DFT results

hybrid DFT (HSE06) gives Zr3MgN (Pmmm) a computed bandgap energy of 0.00 eV.